Within PBE+D3(BJ), a sheet of GaTe is found to have a ΔEf of -0.26 eV/atom.
Within DFT-PBE, ZrHfC2 (P4/mmm) is found to have a ΔEf of -0.96 eV/atom.
Within PET-OMAD-S (machine-learned potential), WMoN2 (P-3m1) is found to have a ΔEf of -0.51 eV/atom.
Bi2TaNbO8 (Pm) was studied in revTPSS (remark: doubtful: it includes the strain energy of another functional's geometry), where its ΔEf equals -1.93 eV/atom.